We ran vdW-DF2 on SrAu6Si (10-10) (R-3m) (slab thickness = 7.7 Å) (remark: doubtful: it includes the strain energy of another functional's geometry) and found that its surface energy is 0.52 J/m2.
We ran r2SCAN meta-GGA on Cs5CuBi2 (10-10) (R-3m) (slab thickness = 5.6 Å) and found that its surface energy is 0.21 J/m2.